HSE06 run on Rb2TeO2F4, (110) surface slab, film thickness ca. 10 Å, Miller–Bravais indices {10-10} in the underlying hexagonal lattice finished: ionisation energy = 7.13 eV
HSE06 run on trigonal ordered Mg0.25Cd0.75S0.75Se0.25 [P3m1, no. 156], (11-20) face, slab thickness = 8.3 Å finished: ionisation energy = 6.63 eV